| compound | space group | system | functional | result |
|---|---|---|---|---|
| lutetium fluoride | Pm-3m | neutral F interstitial, 32-atom supercell | r²SCAN0 | calculated energy gap between occupied and unoccupied states 5.067 eV; net magnetic moment of the simulation cell (spin only) 1 μ_B; largest local spin magnetic moment μ_spin 0.503 μ_B |
| Co5Pd3 | I4/mmm | - | HSEsol | electronic DOS in a window of about ±0.4 eV centered on the Fermi energy 0.397 states/eV per atom; spin polarisation of the electronic states near the Fermi level -49.66 %; largest local spin magnetic moment μ_spin 2.233 μ_B |
| RuRh2Co | R-3m | - | vdW-DF | electronic DOS in a window of about ±0.2 eV centered on the Fermi energy 1.227 states/eV per atom; Fermi velocity averaged over the Fermi surface 4.315 10⁵ m/s; spin polarisation of the electronic states near the Fermi level -12.68 %; largest local spin magnetic moment μ_spin 1.620 μ_B |
| calcium nitride hydride | R-3m | (11-20)-oriented surface, 10.6 Å thick film | GW (G₀W₀@r²SCAN) | calculated band-gap energy 2.37 eV |